third transition state in the aqueous cleavage of the Si-Sb bond of SiF3-SbH2 (a cluster model of antimony-doped silicon) by OH⁻, 3 further explicit waters, etchant at 1 mol/L, associative path; at this point: H transfer / B3LYP-D4/C-PCM / interatomic distance r(Si-Sb) for the bond to the departing group 4.404 Å / imaginary frequency magnitude 493 cm-1